Computed values

crystal	case	theory	remark	average formation energy per adsorbed species at 19.9 per square nanometre, relative to PH₃ and H₂ in the gas phase [eV]
atomic phosphorus overlayer on the rhodium (111) surface	surface cell area 1.01 nm²	rev-vdW-DF2	the surface itself rearranges	-0.74